* Sr₃SeO₆ [Cc]: r2SCAN NN Se–O separation 1.76 Å, NN Sr–O separation 2.32 Å